Task: estimate the G0W0 from HSE06 with spin-orbit coupling result for BaMgPb (P4/nmm) (start: HSE06).
Answer: energy margin of the class assignment at the G0W0 level 0.04 eV, E_inv (G0W0, negative for inverted bands) -0.04 eV and lasting inversion energy E_inv at the G_0W_0 level -0.04 eV